{"formula": "NaNbSe₂", "sg": "P6₃/mmc", "xc": "HSEsol", "calculated electronic band gap [eV]": 0.94}
{"formula": "Na₂SiAs₂", "sg": "Ibam", "xc": "HSE06 hybrid DFT", "calculated electronic band gap [eV]": 1.29}
{"formula": "EuYN₂", "sg": "P4/mmm", "xc": "r2SCAN meta-GGA", "calculated electronic band gap [eV]": 0.00}
{"formula": "Li3Y3ZrO8", "sg": "C222", "xc": "HSE06 hybrid DFT", "calculated electronic band gap [eV]": 5.92}
{"formula": "Ba₃Cu₂S₂F₄", "sg": "Cmmm", "xc": "r2SCAN meta-GGA", "calculated electronic band gap [eV]": 1.51}
{"formula": "NaTl₂GaF₆", "sg": "Fm3̄m", "xc": "r2SCAN meta-GGA", "calculated electronic band gap [eV]": 4.89}
{"formula": "Ba₃Si₂O₄Te₃", "sg": "R3m", "xc": "HSEsol", "calculated electronic band gap [eV]": 2.80}
{"formula": "GdFeO3-type barium zirconium sulfide", "xc": "r²SCAN+rVV10", "calculated electronic band gap [eV]": 1.33, "lab value": "band gap 1.73 eV (perovskite, direct, UV-Vis and photoluminescence)"}
{"formula": "Zn₄TlAs₃", "sg": "P4/mmm", "xc": "HSE06 hybrid DFT", "calculated electronic band gap [eV]": 0.24}
{"formula": "CuZn₂AlPo₄", "sg": "Pmn2₁", "xc": "HSE06 hybrid DFT", "calculated electronic band gap [eV]": 0.56}
{"formula": "LiCl", "sg": "P63/mmc", "xc": "r²SCAN0", "calculated electronic band gap [eV]": 9.08, "lab value": "LiCl (NaCl structure, Fm-3m): band gap 9.4 eV"}
{"formula": "LiOCN", "sg": "R3m", "xc": "HSE06 hybrid DFT", "calculated electronic band gap [eV]": 6.33}